compound, case, theory, remark, calculated band gap [eV]
rutile-type TiO2 with 2 substitutional La on the Ti sublattice and 1 vacancy on the O sublattice per 8-formula-unit cell, "most energetically favorable configuration examined, (110) film epitaxially constrained to the SnO2 lattice, symmetry P1", HSE06 on r2SCAN+rVV10 geometries, not checked against measurements; the rutile cell is probably only metastable; the rutile cell is partly reconstructed; for one orientation of the dopants, 4.48